Crystal & Symmetry & Functional & Result \\
\hline
CuHg2TeO6 & C2/m & r²SCAN & electron mass (at 9° from the normal to the ab plane) 0.22 m_e; electron mass (along b) 0.23 m_e; electron mass (at 9° from a) 0.29 m_e \\
Rb2KMn3Br9 & R-3m & r²SCAN+U+rVV10 & electron mass (in the ab plane) 0.95 m_e; electron mass (along c) 28 m_e \\
CuMg2Nb2O8 & C2/c & r²SCAN & electron mass (along c) 2.1 m_e; electron mass (along b) 4.1 m_e; electron mass (along a) 26 m_e \\
AgCoF6 & P-1 & r²SCAN+U+rVV10 & electron mass (at 21° from a) 2.8 m_e; electron mass (at 21° from [10−1]) 4.5 m_e \\